{"formula": "InGe2SbS5", "case": "nanosheet", "xc": "SCAN", "calculated energy gap [eV]": 0.97}
{"formula": "KLaTi2O6", "sg": "I-42m", "case": "+3% biaxial strain in the (001) plane, other dimensions held", "xc": "HSE06", "calculated energy gap [eV]": 3.25}